Computed values

compound, space group, method, remark, total magnetic moment per atom [μB per atom]
cubic Ni2SiO4, No. 227, r²SCAN+U, -, 0.00
orthorhombic CuV8O20, No. 38, r2SCAN meta-GGA, the magnetic order is undecided, 0.03
triclinic La2SnO5, No. 2, r²SCAN+rVV10, -, 0.00
monoclinic RhGa3P2, No. 12, r²SCAN+rVV10, -, 0.00
orthorhombic MnGa2Si3, No. 60, r2SCAN meta-GGA, -, 0.00
Pd3Ge2O5, C2/m, r2SCAN meta-GGA, the magnetic order is undecided, 0.07
orthorhombic CuAl2Sn2P5, No. 18, r²SCAN+rVV10, -, 0.00
Sn6SiO8, F-43m, r²SCAN+rVV10, -, 0.00
tetragonal Ca2NiCoN2, No. 136, DFT (PBEsol), the magnetic order is undecided, 0.06
orthorhombic NiAlGe2, No. 65, r2SCAN meta-GGA, -, 0.00
tetragonal Pb4Zr3TiO12, No. 107, r2SCAN meta-GGA, -, 0.00
hexagonal ScAs3Se6, No. 174, r²SCAN+rVV10, -, 0.00
orthorhombic V4N3, No. 55, r2SCAN meta-GGA, -, 0.00
monoclinic HfNi2N, No. 14, r2SCAN meta-GGA, the magnetic order is undecided, 0.26
monoclinic Bi2Mg10Te7, No. 5, r²SCAN+rVV10, -, 0.00
tetragonal Hf4Zr3N, No. 139, r2SCAN meta-GGA, -, 0.00
tetragonal FeO, No. 119, r²SCAN+U, -, 0.00
Magnéli phase V7O13, -, r2SCAN meta-GGA, -, 0.45
monoclinic BaY2SnSe6, No. 11, r2SCAN meta-GGA, -, 0.00
monoclinic TiVO4, No. 12, r²SCAN+U, the magnetic order is undecided, 0.17
monoclinic Al4SiO8, No. 14, HSE06 hybrid DFT, -, 0.00
tetragonal Fr2HgO2, No. 136, r2SCAN meta-GGA, -, 0.00
orthorhombic Fe3Co3Ir2, No. 38, r2SCAN meta-GGA, -, 2.07
rhombohedral CaV2S3, No. 167, r2SCAN meta-GGA, -, 0.00